Simulation summary

Ir(111) (clean surface), surface Ir atom (bonded to 9 Ir, and to Cl of the adsorbate; level with the adsorbate-free surface's top heavy atom; one of 3 alike) beside the adsorbed product of the step MoO2Cl2 → MoO2Cl* + Cl*, surface coverage 0.98 nm⁻²; r²SCAN on r²SCAN+rVV10 geometries (remark: the product may have lower forms); Bader charge of Ir (ground state): 0.06 e; Bader charge of Ir (with the core hole, counting its charge): -0.10 e; range of the initial-state Ir 4f7/2 shifts over the like atoms (highest less lowest): 0.10 eV